Calculations on a substitutional C impurity at the Ga site (CGa) in gallium(III) arsenide (GaAs) (charge state +1) with HSE yield a d(C–As) for the 4 closest As atoms of 2.11 Å and a harmonic carbon–arsenic stretch constant for the 4 closest arsenic atoms of 4.6 eV/Å².
With HSE, we obtain for a substitutional C impurity at the In site (CIn) in indium(III) arsenide (InAs) (charge state +1) (remark: from a small supercell, whose images affect the defect strongly) a d(C–As) for the 4 closest As atoms of 2.12 Å and a harmonic carbon–arsenic stretch constant for the 4 closest arsenic atoms of 4.0 eV/Å².